Calculated properties

[r2SCAN] Pt4B in I4_1/amd, no. 141: permittivity at 633 nm (ε1) = -7.5, permittivity at 633 nm (ε2) = 15
[r2SCAN] InRuNi2C in P4/mmm, no. 123: quadrupole coupling size (Ru) = 79.3 MHz, highest NQR line (Ru) = 23.8 MHz, field gradient Vzz (In) = 8.72 ×10²¹ V/m², field gradient's asymmetry (In) = 0.00, quadrupole coupling size (In) = 163 MHz, highest NQR line (In) = 27.1 MHz